Computed values

At the HSE06 ΔSCF on r2SCAN geometries level, an O atom (of a hydroxyl; neighbours Zn at 2.00 Å (which has 3 O), In at 2.20 Å (5 O), In at 2.36 Å (6 O); H at 0.966 Å; 0.97 Å from the defect) at interstitial H (charge -1; as a hydroxyl; nearest metals Zn at 2.4 Å, In at 2.7 Å, In at 2.8 Å, Zn at 2.9 Å and In at 2.9 Å) in underdense amorphous InGaZnO4 of density 4.75 g/cm³ (remark: a learned potential made the glass; metals trap two of the electrons, and in HSE06 such forms are almost never as stable as charge +1; includes a lasting rearrangement of the glass; without the cell's charged background, about 0.2 eV higher per unit of positive charge) shows an O 1s chemical shift in binding energy, referenced to the average of all O sites in the defect-free film of 1.24 eV.
According to HSE06 ΔSCF on r2SCAN geometries, an O atom (neighbours Ga at 1.93 Å (which has 4 O), Ga at 1.96 Å (4 O), Ga at 1.99 Å (4 O), In at 2.44 Å (4 O); 2.37 Å from the defect) at an O vacancy holding two H (charge 0; as two H on metals; the missing O was bonded to 2 In and 1 Ga; nearest metals In at 1.8 Å, Ga at 1.8 Å, In at 2.3 Å, Ga at 3.1 Å and Ga at 3.2 Å) in In-Ga-Zn oxide (amorphous, 1:3:2 metal atomic ratio) (remark: not checked against measurements; a learned potential made the glass) has an O 1s chemical shift in binding energy, referenced to the average of all O sites in the defect-free film of 0.42 eV.
According to r2SCAN ΔSCF, an O atom (of a hydroxyl; neighbours In at 2.25 Å (which has 6 O), In at 2.37 Å (6 O); H at 0.968 Å; 0.97 Å from the defect) at interstitial H (charge -1; as a hydroxyl; nearest metals In at 2.7 Å, In at 2.7 Å, In at 3.0 Å, In at 3.3 Å and In at 3.5 Å) in In-Ga-Zn oxide (amorphous, 3:1:1 metal atomic ratio) (remark: a learned potential made the glass; it may ionize in a larger cell; metals trap two of the electrons, and in HSE06 such forms are almost never as stable as charge +1; without the cell's charged background, about 0.2 eV higher per unit of positive charge) has an O 1s chemical shift in binding energy, referenced to the average of all O sites in the defect-free film of 0.88 eV.
At the r2SCAN ΔSCF on HSE06+D3(BJ) geometries level, an O atom (bonded to 1 H at 0.97 Å and 1 Hf at 1.93 Å with an angle of 124°; 1.4 Å into the amorphous HfO2 from the interface) in a stack of 1L WS2 covered by amorphous HfO2 (remark: atoms' shifts narrowly missed their lab check; one small model of the interface) shows an O 1s CLS vs. mean BE inside a-HfO2 of 0.14 eV.